Computed values

InAl4P4Sb (space group R3m)
functional: r²SCAN
electron band mass: 0.35 m₀

monoclinic GaAl₅P₄As₂ (space group #8), biaxial ε_∥ = +2%, (001) plane
functional: GGA-PBEsol
electron band mass: 0.23 m₀

RbKTiCl6 (space group I-4)
functional: HSE
remark: doubtful
electron band mass: 2.60 m₀

hexagonal Ba₂TlPCl₂ (space group #187), +4.5% (0001) biaxial strain, out-of-plane dimension fixed
functional: r²SCAN
electron band mass: 0.43 m₀

monoclinic Ag₂HgSiSeTe₃ (space group #8)
functional: r²SCAN
electron band mass: 0.11 m₀

tetragonal K₂ZnCl₂Br₂ (space group #139)
functional: SCAN
electron band mass: 0.49 m₀

hexagonal TiS₂ (space group #186)
functional: SCAN
remark: doubtful: the gap is so narrow that the bands may be inverted
electron band mass: 0.81 m₀
measured: TiS2 (C6, P-3m1): electron mass = 1.5 m_e (single crystal, 9e+20 carriers per cm³, 298 K, n-type, Ti-rich)

rhombohedral ZnAs₂Te (space group #160), +1% (0001) biaxial strain, out-of-plane dimension fixed
functional: DFT-LDA
electron band mass: 0.20 m₀

monoclinic C₃H₃ClN₂O₃ (space group #11)
functional: rVV10
electron band mass: 3.78 m₀

CuAlSiTe4 (space group I-4)
functional: mTASK
electron band mass: 0.60 m₀

orthorhombic InGa₄AlN₆ (space group #25)
functional: GGA-PBEsol
electron band mass: 0.16 m₀

C7H8S (space group P21), +2.4% biaxial strain in the (010) plane
functional: rVV10
electron band mass: 1.36 m₀

Cs4TaV3N8 (space group P-4m2)
functional: OFR2
electron band mass: 0.30 m₀

orthorhombic NaAu₃ZrTe₄ (space group #44)
functional: GGA-PBEsol
electron band mass: 0.10 m₀

C6H8N2O3 (space group C2/c), at 3 GPa
functional: r²SCAN+rVV10
electron band mass: 3.04 m₀

monoclinic C₁₀H₁₀I₄N₂Pt (space group #12)
functional: mBEEF
electron band mass: 3.71 m₀

monoclinic C₁₂F₈N₄O₂ (space group #12)
functional: MGGAC
remark: doubtful
electron band mass: 5.01 m₀

cubic LiLuNiPb (space group #216)
functional: HISS
electron band mass: 0.46 m₀

rhombohedral Na₄CdAs₂ (space group #166), biaxial ε_∥ = +2.4%, (0001) plane
functional: r²SCAN
electron band mass: 0.18 m₀

trigonal PbHg₃SSe₃ (space group #156)
functional: GGA-PBEsol
electron band mass: 0.08 m₀

monoclinic C₂H₆Mg (space group #14)
functional: HSE06+D3
electron band mass: 0.47 m₀

monoclinic SrGe₂I₆ (space group #12), biaxial ε_∥ = -2%, (001) plane
functional: r²SCAN
electron band mass: 0.46 m₀

monoclinic C₆H₃F₃ (space group #15), P = 4.5 GPa
functional: r²SCAN+D3(BJ)
electron band mass: 2.92 m₀

cubic Ar (space group #229), P = 2 GPa
functional: r²SCAN+D3(BJ)
electron band mass: 0.50 m₀
measured: Ar (solid, Fm-3m) at ambient pressure: electron mass = 0.5 m_e (from Wannier series of Xe impurity, impurity exciton spectra)